r2SCAN+U predicts that FeOF (iron oxyfluoride) (space group P2<sub>1</sub>/c) has a formation enthalpy of -2.10 eV per atom.
r2SCAN predicts that LaPt<sub>5</sub> (space group P6/mmm) has a formation enthalpy of -0.83 eV per atom.
r2SCAN+U gives Mn9O8Br2 (space group P-4m2) a formation enthalpy of -1.81 eV per atom.
r2SCAN predicts that TlTaB<sub>2</sub>O<sub>6</sub> (space group Pmn2<sub>1</sub>) has a formation enthalpy of -2.55 eV per atom.
r2SCAN predicts that KCaSb (space group F-43m) has a formation enthalpy of -0.85 eV per atom.
r2SCAN gives MnThBr<sub>6</sub> (space group R3) a formation enthalpy of -1.69 eV per atom.
HSE06+D3 predicts that KTh<sub>2</sub>S<sub>4</sub>Cl (space group I4/mcm) has a formation enthalpy of -2.07 eV per atom.
HSE06 gives ZnTaO<sub>2</sub>N (space group Cc) a formation enthalpy of -1.75 eV per atom.